The band of the antisymmetric deformation of CH3 bonded to C (2 modes per cell) at the reacting site after the step O-H* + Hf(MeCp)2Me(OMe) → O-Hf(MeCp)Me(OMe)* + MeCpH on α-cristobalite SiO2(101) with 4.9 single silanols per nm² (1.6 nm² cell) was studied in r2SCAN+rVV10 (remark: not checked against measurements; the product may have lower forms), where its surface-normal component of the infrared intensity per cell equals 7.3 km/mol.